First-principles data

Crystal, Symmetry, Method, Result
orthorhombic Fe-Pt-Cu compound Fe₂Pt₃Cu₂, No. 65, DFT (r2SCAN), bare Drude plasma energy 5.28 eV; lowest principal unscreened plasma frequency 4.45 eV; lowest plasmon energy ħω_pl 22.55 eV; plasmonic figure of merit −ε′/ε″ at 633 nm 0.23; solar-weighted absorptance of an optically thick sample 35 %; visible transmittance T_vis at a film thickness of 10 nm 19 %
Sr2MgPt4Ga3, P-4m2, DFT (r2SCAN), bare Drude plasma energy 3.82 eV; lowest principal unscreened plasma frequency 3.77 eV; lowest plasmon energy ħω_pl 12.74 eV; plasmonic figure of merit −ε′/ε″ at 633 nm 0.76; solar-weighted absorptance of an optically thick sample 35 %; visible transmittance T_vis at a film thickness of 10 nm 36 %
orthorhombic La₄AsP₂S, No. 74, r2SCAN+rVV10, bare Drude plasma energy 3.37 eV; lowest plasmon energy ħω_pl 1.08 eV; transparency window width above the plasmon energy 0.37 eV; solar-weighted absorptance of an optically thick sample 67 %; visible transmittance T_vis at a film thickness of 10 nm 51 %; bandwidth of hyperbolic dispersion 0.00 eV
rhombohedral Y-Ni-Rh compound YNiRh₂, No. 166, DFT (r2SCAN), bare Drude plasma energy 3.31 eV; lowest principal unscreened plasma frequency 2.93 eV; lowest plasmon energy ħω_pl 9.66 eV; plasmonic figure of merit −ε′/ε″ at 633 nm 0.55; solar-weighted absorptance of an optically thick sample 32 %; visible transmittance T_vis at a film thickness of 10 nm 20 %
rhombohedral Y-Mg-Zn compound Y₂Mg₃Zn₃, No. 160, DFT (r2SCAN), bare Drude plasma energy 4.64 eV; lowest principal unscreened plasma frequency 4.52 eV; lowest plasmon energy ħω_pl 12.35 eV; solar-weighted absorptance of an optically thick sample 42 %; visible transmittance T_vis at a film thickness of 10 nm 23 %; bandwidth of hyperbolic dispersion 0.00 eV
tetragonal calcium ruthenium phosphide (CaRu₄P₃), No. 123, DFT (r2SCAN), bare Drude plasma energy 4.39 eV; lowest principal unscreened plasma frequency 3.79 eV; lowest plasmon energy ħω_pl 20.82 eV; solar-weighted absorptance of an optically thick sample 43 %; visible transmittance T_vis at a film thickness of 10 nm 37 %; bandwidth of hyperbolic dispersion 0.00 eV
monoclinic Y₄BiSb₂As, No. 10, r2SCAN+rVV10, bare Drude plasma energy 1.96 eV; lowest principal unscreened plasma frequency 1.85 eV; lowest plasmon energy ħω_pl 15.31 eV; solar-weighted absorptance of an optically thick sample 61 %; visible transmittance T_vis at a film thickness of 10 nm 37 %; bandwidth of hyperbolic dispersion 0.00 eV
tetragonal Ca-Mg-Al compound Ca₆MgAl, No. 139, DFT (r2SCAN), bare Drude plasma energy 3.65 eV; lowest principal unscreened plasma frequency 3.30 eV; lowest plasmon energy ħω_pl 4.79 eV; transparency window width above the plasmon energy 0.00 eV; plasmonic figure of merit −ε′/ε″ at 633 nm 1.6; solar-weighted absorptance of an optically thick sample 31 %
hexagonal Ba-Mg-Ga compound Ba₂Mg₆Ga₃, No. 189, DFT (r2SCAN), bare Drude plasma energy 3.20 eV; lowest principal unscreened plasma frequency 2.30 eV; lowest plasmon energy ħω_pl 10.50 eV; plasmonic figure of merit −ε′/ε″ at 633 nm 0.25; solar-weighted absorptance of an optically thick sample 40 %; visible transmittance T_vis at a film thickness of 10 nm 32 %
tetragonal Pd-Cu-Ag compound Pd₄CuAg, No. 123, DFT (r2SCAN), bare Drude plasma energy 5.81 eV; lowest principal unscreened plasma frequency 5.04 eV; plasmonic figure of merit −ε′/ε″ at 633 nm 0.62; solar-weighted absorptance of an optically thick sample 31 %; visible transmittance T_vis at a film thickness of 10 nm 27 %; bandwidth of hyperbolic dispersion 0.00 eV
CuAu8In2, C2/m, DFT (r2SCAN), bare Drude plasma energy 7.13 eV; lowest principal unscreened plasma frequency 6.47 eV; plasmonic figure of merit −ε′/ε″ at 633 nm 1.4; solar-weighted absorptance of an optically thick sample 22 %; visible transmittance T_vis at a film thickness of 10 nm 35 %; bandwidth of hyperbolic dispersion 0.00 eV
BaHf2CuP4, Cmcm, DFT (r2SCAN), bare Drude plasma energy 2.62 eV; lowest principal unscreened plasma frequency 1.78 eV; lowest plasmon energy ħω_pl 14.81 eV; solar-weighted absorptance of an optically thick sample 57 %; visible transmittance T_vis at a film thickness of 10 nm 30 %; bandwidth of hyperbolic dispersion 0.00 eV
GdYbAg2, Fm-3m, DFT (r2SCAN), bare Drude plasma energy 4.37 eV; lowest plasmon energy ħω_pl 11.17 eV; plasmonic figure of merit −ε′/ε″ at 633 nm 0.90; solar-weighted absorptance of an optically thick sample 36 %; visible transmittance T_vis at a film thickness of 10 nm 48 %; mean imaginary dielectric constant ε₂ due to interband transitions at wavelengths of 800 to 2500 nm 30
orthorhombic nickel tin germanide (Ni₈Sn₂Ge), No. 71, DFT (r2SCAN), bare Drude plasma energy 4.27 eV; lowest principal unscreened plasma frequency 3.57 eV; lowest plasmon energy ħω_pl 14.86 eV; plasmonic figure of merit −ε′/ε″ at 633 nm 0.46; solar-weighted absorptance of an optically thick sample 39 %; visible transmittance T_vis at a film thickness of 10 nm 34 %
orthorhombic Ni(O₂)F, No. 20, r2SCAN+U, bare Drude plasma energy 1.56 eV; lowest principal unscreened plasma frequency 1.33 eV; lowest plasmon energy ħω_pl 1.98 eV; transparency window width above the plasmon energy 0.00 eV; solar-weighted absorptance of an optically thick sample 64 %; visible transmittance T_vis at a film thickness of 10 nm 84 %
Pd7Zn, I4/mmm, DFT (r2SCAN), bare Drude plasma energy 5.34 eV; lowest principal unscreened plasma frequency 4.42 eV; plasmonic figure of merit −ε′/ε″ at 633 nm 0.71; solar-weighted absorptance of an optically thick sample 27 %; visible transmittance T_vis at a film thickness of 10 nm 23 %; bandwidth of hyperbolic dispersion 0.00 eV
rhombohedral PaHSeBr, No. 160, r2SCAN+rVV10, bare Drude plasma energy 0.69 eV; lowest principal unscreened plasma frequency 0.36 eV; lowest plasmon energy ħω_pl 11.65 eV; solar-weighted absorptance of an optically thick sample 79 %; visible transmittance T_vis at a film thickness of 10 nm 84 %; bandwidth of hyperbolic dispersion 0.00 eV
orthorhombic La-Zn compound La₂Zn₃, No. 43, DFT (r2SCAN), bare Drude plasma energy 2.45 eV; lowest principal unscreened plasma frequency 2.12 eV; lowest plasmon energy ħω_pl 11.73 eV; plasmonic figure of merit −ε′/ε″ at 633 nm 0.50; solar-weighted absorptance of an optically thick sample 33 %; visible transmittance T_vis at a film thickness of 10 nm 24 %
monoclinic La₆SiAs₂Te₃, No. 12, r2SCAN+rVV10, bare Drude plasma energy 3.32 eV; lowest principal unscreened plasma frequency 3.05 eV; lowest plasmon energy ħω_pl 14.17 eV; solar-weighted absorptance of an optically thick sample 67 %; visible transmittance T_vis at a film thickness of 10 nm 54 %; bandwidth of hyperbolic dispersion 0.00 eV
tetragonal Sc-Sn compound ScSn, No. 141, DFT (r2SCAN), bare Drude plasma energy 3.11 eV; lowest principal unscreened plasma frequency 2.77 eV; lowest plasmon energy ħω_pl 14.69 eV; solar-weighted absorptance of an optically thick sample 46 %; visible transmittance T_vis at a film thickness of 10 nm 18 %; bandwidth of hyperbolic dispersion 0.00 eV
tetragonal Ti-Fe-Ga compound TiFeGa₂, No. 123, DFT (r2SCAN), bare Drude plasma energy 2.50 eV; lowest plasmon energy ħω_pl 15.94 eV; plasmonic figure of merit −ε′/ε″ at 633 nm 0.02; solar-weighted absorptance of an optically thick sample 45 %; visible transmittance T_vis at a film thickness of 10 nm 30 %; bandwidth of hyperbolic dispersion 0.00 eV
orthorhombic Mg-Hf-Pt compound MgHf₂Pt₃, No. 74, DFT (r2SCAN), bare Drude plasma energy 4.68 eV; lowest principal unscreened plasma frequency 3.98 eV; lowest plasmon energy ħω_pl 13.27 eV; plasmonic figure of merit −ε′/ε″ at 633 nm 0.53; solar-weighted absorptance of an optically thick sample 39 %; visible transmittance T_vis at a film thickness of 10 nm 44 %
tetragonal Pd-Au-Bi compound Pd₄Au₃Bi, No. 139, DFT (r2SCAN), bare Drude plasma energy 5.14 eV; lowest principal unscreened plasma frequency 4.38 eV; plasmonic figure of merit −ε′/ε″ at 633 nm 0.35; solar-weighted absorptance of an optically thick sample 36 %; visible transmittance T_vis at a film thickness of 10 nm 26 %; bandwidth of hyperbolic dispersion 0.00 eV
tetragonal Sc-Cu-Ga compound ScCuGa₅, No. 123, DFT (r2SCAN), bare Drude plasma energy 6.33 eV; lowest principal unscreened plasma frequency 5.37 eV; lowest plasmon energy ħω_pl 14.48 eV; plasmonic figure of merit −ε′/ε″ at 633 nm 0.26; solar-weighted absorptance of an optically thick sample 30 %; visible transmittance T_vis at a film thickness of 10 nm 13 %
hexagonal lanthanum rhodium palladium phosphide (La₂RhPdP₂), No. 187, DFT (r2SCAN), bare Drude plasma energy 3.36 eV; lowest principal unscreened plasma frequency 0.83 eV; lowest plasmon energy ħω_pl 14.35 eV; solar-weighted absorptance of an optically thick sample 52 %; visible transmittance T_vis at a film thickness of 10 nm 45 %; bandwidth of hyperbolic dispersion 0.02 eV
orthorhombic Y-Ga-Al compound Y₂Ga₃Al₃, No. 47, DFT (r2SCAN), bare Drude plasma energy 6.17 eV; lowest principal unscreened plasma frequency 6.05 eV; lowest plasmon energy ħω_pl 14.62 eV; plasmonic figure of merit −ε′/ε″ at 633 nm 0.01; solar-weighted absorptance of an optically thick sample 34 %; visible transmittance T_vis at a film thickness of 10 nm 10 %
orthorhombic Gd-Ir-Be compound Gd₂Ir₂Be, No. 71, DFT (r2SCAN), bare Drude plasma energy 4.24 eV; lowest principal unscreened plasma frequency 3.22 eV; lowest plasmon energy ħω_pl 13.38 eV; solar-weighted absorptance of an optically thick sample 47 %; visible transmittance T_vis at a film thickness of 10 nm 30 %; bandwidth of hyperbolic dispersion 0.00 eV
tetragonal Zr-Ti-Zn compound ZrTi₄Zn, No. 123, DFT (r2SCAN), bare Drude plasma energy 3.66 eV; lowest principal unscreened plasma frequency 3.19 eV; lowest plasmon energy ħω_pl 16.44 eV; plasmonic figure of merit −ε′/ε″ at 633 nm 0.24; solar-weighted absorptance of an optically thick sample 40 %; visible transmittance T_vis at a film thickness of 10 nm 24 %
rhombohedral La-Sc-Pd-Zn compound LaSc₂Pd₄Zn, No. 166, DFT (r2SCAN), bare Drude plasma energy 3.49 eV; lowest principal unscreened plasma frequency 2.77 eV; lowest plasmon energy ħω_pl 11.81 eV; plasmonic figure of merit −ε′/ε″ at 633 nm 0.80; solar-weighted absorptance of an optically thick sample 38 %; visible transmittance T_vis at a film thickness of 10 nm 42 %
HfZr6Rh2, C2/m, DFT (r2SCAN), bare Drude plasma energy 3.36 eV; lowest principal unscreened plasma frequency 2.73 eV; lowest plasmon energy ħω_pl 16.89 eV; plasmonic figure of merit −ε′/ε″ at 633 nm 0.17; solar-weighted absorptance of an optically thick sample 37 %; visible transmittance T_vis at a film thickness of 10 nm 20 %
tetragonal Co-Ni-Al compound Co₃NiAl₄, No. 123, DFT (r2SCAN), bare Drude plasma energy 4.13 eV; lowest plasmon energy ħω_pl 19.29 eV; plasmonic figure of merit −ε′/ε″ at 633 nm 0.00; solar-weighted absorptance of an optically thick sample 46 %; visible transmittance T_vis at a film thickness of 10 nm 35 %; mean imaginary dielectric constant ε₂ due to interband transitions at wavelengths of 800 to 2500 nm 24
orthorhombic Y-Pt-Cu compound Y₂PtCu, No. 26, DFT (r2SCAN), bare Drude plasma energy 3.29 eV; lowest principal unscreened plasma frequency 2.88 eV; lowest plasmon energy ħω_pl 12.66 eV; plasmonic figure of merit −ε′/ε″ at 633 nm 0.42; solar-weighted absorptance of an optically thick sample 41 %; visible transmittance T_vis at a film thickness of 10 nm 38 %